{"compound": "one H2 molecule on free-standing monolayer 1H-WS2 with one S vacancy in the upper face", "system": "in its physisorption well on the upper side", "method": "r2SCAN+rVV10", "remark": "the molecule can also react with the sheet", "H-H bond length in the molecule [Å]": 0.745, "largest displacement of an atom of the sheet [Å]": 0.00, "net spin moment [μB]": 0.00}
{"compound": "one H2 molecule on free-standing graphene with a divacancy whose 4 rim atoms are replaced by N", "system": "in the van der Waals well", "method": "r2SCAN+rVV10", "remark": "the molecule can also react with the sheet", "H-H bond length in the molecule [Å]": 0.748, "largest displacement of an atom of the sheet [Å]": 0.01, "net spin moment [μB]": 0.00}
{"compound": "one H2 molecule on free-standing monolayer h-BN with a single B vacancy", "system": "in the van der Waals well", "method": "r2SCAN+rVV10", "remark": "the molecule can also react with the sheet", "H-H bond length in the molecule [Å]": 0.745, "largest displacement of an atom of the sheet [Å]": 0.16, "net spin moment [μB]": 1, "size of the largest atomic moment that opposes the main one (in its PAW sphere) [μB]": 0.54, "size of the largest atomic moment (in its PAW sphere) [μB]": 0.61}